First-principles data

B2GP-PLYP-D3(BJ)//ωB97X-D3(BJ) predicts that the gas-phase dissociation Zr(tBu)Cl3 → ZrCl3 + tBu (remark: not checked against measurements) has a dissociation energy at 0 K of 2.75 eV. ωB97M-V//ωB97X-D3(BJ) predicts that the gas-phase dissociation CH2SiMe3 → SiMe3 + CH2 (parent molecule: trimethylsilylmethyl radical) (remark: not checked against measurements) has a dissociation energy at 0 K of 4.43 eV. PBE0-D3(BJ)//ωB97X-D3(BJ) gives the gas-phase dissociation MoMeF4 → MoMeF3 + F (remark: not checked against measurements) a dissociation energy at 0 K of 4.00 eV. ωB97M-V//ωB97X-D3(BJ) predicts that the gas-phase dissociation MoCpH → MoH + Cp (remark: not checked against measurements; a ground state's spin is unsure) has a dissociation energy at 0 K of 3.13 eV. PBE0-D3(BJ)//ωB97X-D3(BJ) gives the gas-phase dissociation BEtCl2 → BEtCl + Cl (remark: not checked against measurements) a dissociation energy at 0 K of 5.15 eV. PBE0-D3(BJ)//ωB97X-D3(BJ) predicts that the gas-phase dissociation MoO2(OMe) → MoO2 + OCH3 (remark: not checked against measurements) has a dissociation energy at 0 K of 4.28 eV. r²SCAN-D4//ωB97X-D3(BJ) gives cleavage of the CHCN–H bond in gas-phase CH2CN (parent molecule: cyanomethyl radical) (remark: not checked against measurements) a dissociation energy at 0 K of 4.21 eV. r²SCAN-D4//ωB97X-D3(BJ) predicts that cleavage of the CF2I–Cl bond in gas-phase CF2ClI (remark: not checked against measurements) has a dissociation energy at 0 K of 3.23 eV.